Computed values

crystal	space group	case	method	remark	result
BiZnSrH	P3m1	-	r²SCAN	-	cell parameter a 4.526 Å; cell parameter along the c axis 5.082 Å
gamma′-AlPt₃	-	-	optPBE-vdW	-	DOS within ~0.4 eV of EF 0.616 states/eV per atom
Co₄RuFeSc₂C₂	I4/mmm	-	PBEsol	-	E_form -0.3 eV per atom
ordered PtS₀.₆Se₁.₂Te₀.₂	P3m1	neutral selenium-on-sulfur antisite defect (SeS) (site 3 of 3), calculated in a cell of 45 atoms	HISS	-	DOS within ~0.4 eV of EF 0.163 states/eV per atom
(010) SmSeO₃Cl surface	Pnma	film thickness 7.1 Å	MACE-MPA-0+D3(BJ) (machine-learned potential)	-	γ_surf 0.5 J m⁻²
MnTi₄Se₈	R-3m	substitutional lead impurity at the titanium site (PbTi) (site 2 of 2), 1/16 substitution	PBEsol	doubtful	substitution energy E_sub 3.5 eV
NiTiBaAs₂	I-4m2	neutral missing arsenic atom (VAs), 25-atom supercell, referenced to the pure elements	PBEsol	-	formation energy E_f 3.5 eV
Pd₃Fe	C2/m	substitutional silver impurity at the palladium site (AgPd) (site 3 of 3), 1/24 substitution	HSE06	doubtful: it includes the strain energy of another functional's geometry	substitution energy E_sub 0.5 eV
NbAl₂KO₆	C2/c	neutral missing niobium atom (VNb), 40-atom supercell, referenced to the pure elements	MS1	doubtful: it includes the strain energy of another functional's geometry	formation energy E_f 14.9 eV
SnSrO₃	Imma	substitutional barium impurity at the strontium site (BaSr), x_Ba = 25%	r²SCAN	-	cell parameter a 5.762 Å; b 8.114 Å; cell parameter along the c axis 5.799 Å; average distance from the impurity site to the 5 nearest atoms 2.724 Å; volume change per atom 1.653 %
ZnAuMgBa	R3m	neutral magnesium-on-gold antisite defect (MgAu), calculated in a cell of 32 atoms	r²SCAN	-	DOS within ~0.4 eV of EF 0.583 states/eV per atom
LiC₂HO₂	P-1	-	HSE06@PBE	-	calculated minimum direct band gap 4.758 eV
(110) AlCu₈ surface	I4/mmm	film thickness 10.8 Å	LDA	doubtful	DOS within ~0.2 eV of EF 0.390 states/eV per atom
BiAlSe	-	free-standing 2D crystal	LDA	-	CBM depth below vacuum 3.6 eV
Nb₂TaGe₂	P4/mbm	-	r²SCAN	-	cell parameter a 6.835 Å; cell parameter along the c axis 3.558 Å; crystal density 10.23 g/cm³; mean NN distance 2.608 Å; shortest interatomic distance 2.571 Å
Ba2PdPH	P21/m	-	PBEsol	-	average volume per atom 25 A^3/atom